Simulation summary

binary-encounter-Bethe (BEB) theory on G0W0 levels//ωB97X-D3(BJ) predicts that gaseous WF5(NCO) (name: pentafluoro(isocyanato)tungsten) (remark: not checked against measurements) has a total EI cross section (15 eV) of 0.260 Å², a total EI cross section (20 eV) of 2.10 Å², a total EI cross section (30 eV) of 6.46 Å², a total EI cross section (50 eV) of 11.1 Å², a total EI cross section (70 eV) of 13.1 Å² and a total EI cross section (100 eV) of 14.0 Å².